Simulation summary

We ran DFT (PBEsol) on orthorhombic FeYO$_3$ (remark: without LO-TO splitting) and found that its top optical phonon is 557 cm-1.